Computed values

Li2TaNbO6 [R3] by HSE06@PBE => theoretical band gap 6.04 eV
IrMoO4, isolated sheet by DFT-LDA => WF 6.72 eV